First-principles data

Tl5SrTiVS8 [P21] was studied in r2SCAN+rVV10, where its volume equals 26.8 Å3/atom.
Within DFT-HSE06, GaGeLi₂NO₃ [Pmn2₁, No. 31] is found to have an E_f of -1.57 eV/atom.
InN [Pa3̄, No. 205] was studied in DFT-r2SCAN, where its shear modulus equals 61 GPa and its tensile modulus equals 159 GPa.
Within DFT-r2SCAN, Cu₉Gd₂Mn₂Ni₆ [R3̄m, No. 166] is found to have a largest atomic magnetic moment of 7.09 μB, a μ_0M_s of 0.00 T, an absolute value of the spin polarization at E_F of 0.00 % and an energy of the lowest non-ferromagnetic order relative to the ferromagnetic state of -81.2 meV per magnetic atom.